Simulation summary

Within r2SCAN, Ag3P11 (space group Cm) is found to have a median energy of the optical transitions of 4.201 eV.
Within HSE06+BSE, germanium tetrafluoride (space group I-43m) (at p = 2 GPa) is found to have a median energy of the optical transitions of 13.10 eV.
ordered GeS0.4Se0.2Te0.4 (space group I4mm) was studied in PBEsol, where its median energy of the optical transitions equals 1.363 eV.
Within PBEsol, cubic GeTiO3 is found to have a median energy of the optical transitions of 4.487 eV, a Poisson's ratio (Hill average) of 0.306, a longitudinal speed of sound in a polycrystal of 8.000 km/s, a transverse speed of sound in a polycrystal of 4.231 km/s and an elastic Debye temperature of 626.8 K.
chalcopyrite silver aluminium selenide (under uniaxial strain of +0.8% in the [110] direction) was studied in PBEsol, where its median energy of the optical transitions equals 4.905 eV, its energy relative to the unstrained cell equals 0.260 meV/atom and its uniaxial stress, positive in tension equals 0.441 GPa.
Within PBEsol, HfGeO4 (space group I41/a) is found to have a median energy of the optical transitions of 9.225 eV.
Sn3PbO8 (space group Pm) (ε_biax = +1% in the (001) plane) was studied in r2SCAN, where its median energy of the optical transitions equals 7.597 eV, its energy relative to the unstrained cell equals 1.403 meV/atom and its mean in-plane stress, positive in tension equals 2.024 GPa.
Within rVV10, C4O6 (space group P21/c) is found to have a median energy of the optical transitions of 9.381 eV.
Within PBEsol, pyrochlore Lu2Pt2O7 is found to have a median energy of the optical transitions of 5.408 eV.
Within mTASK, InAl3As3P (space group Amm2) (+4.5% shear strain between [100] and [001]) is found to have a median energy of the optical transitions of 5.938 eV.
Mg2AsN3 (space group Cmc21) (shear strain of +2.25% between the [100] and [001] directions) was studied in r2SCAN, where its median energy of the optical transitions equals 8.497 eV, its energy relative to the unstrained cell equals 1.661 meV/atom and its shear stress equals 1.949 GPa.
Ba2CuInO3S (space group P4/nmm) (shear strain of +4.5% between the [110] and [001] directions) was studied in HSE06, where its median energy of the optical transitions equals 7.781 eV.
Within r2SCAN, Ruddlesden-Popper Ba2ZrO4 (space group I4/mmm) (+2% uniaxial strain along [001]) is found to have a median energy of the optical transitions of 8.751 eV, an energy relative to the unstrained cell of 2.986 meV/atom and a uniaxial stress, positive in tension of 2.986 GPa.
Within PBEsol, Ga2AlN2P (space group Imm2) (ε_biax = +0.5% in the (010) plane) is found to have a median energy of the optical transitions of 5.515 eV, an energy relative to the unstrained cell of 0.557 meV/atom and a mean in-plane stress, positive in tension of 1.384 GPa.
Within HSE06+BSE, RbNiO6I (space group P312) (at p = 3 GPa) is found to have a median energy of the optical transitions of 5.223 eV.
YSiO (space group R-3m) was studied in G0W0+BSE, where its median energy of the optical transitions equals 3.935 eV.
Within r2SCAN, scheelite-type lutetium orthovanadate is found to have a median energy of the optical transitions of 6.867 eV.
InSbSSe2 (space group P3m1) (+1% uniaxial strain along [11-20]) was studied in r²SCAN+rVV10, where its median energy of the optical transitions equals 3.413 eV.
Within r2SCAN, cubic antiperovskite Ca3GeO (space group Pm-3m) is found to have a median energy of the optical transitions of 2.334 eV.
Within BEEF-vdW, SbAs3Se2Te4 (space group Pm) is found to have a median energy of the optical transitions of 1.869 eV.
Within PBEsol, ZnSb2SeSCl2 (space group Cm) (fixed HgSb2SeSCl2 cell) is found to have a median energy of the optical transitions of 2.927 eV.
ordered Ca2AlGeAs0.5P0.5 (space group Pm) (fixed Sr4Al2Ge2AsP cell) was studied in r2SCAN, where its median energy of the optical transitions equals 2.618 eV.
Within RS-DDH, Al5P2As3 (space group I-4m2) (at 4 GPa) is found to have a median energy of the optical transitions of 5.702 eV.
Within r2SCAN, zinc-blende magnesium selenide (ε_biax = -3% in the (001) plane) is found to have a median energy of the optical transitions of 6.936 eV, an energy relative to the unstrained cell of 7.847 meV/atom and a mean in-plane stress, positive in tension of -1.638 GPa.